Calculated properties

InSbSe (Pm, No. 6), scheme: MBD-FI, parts: layers by HSE06+MBD-FI (on r²SCAN+rVV10's structures) => HSE06 exfoliation energy per unit area with many-body dispersion (MBD-FI) 13.3 meV/Å^2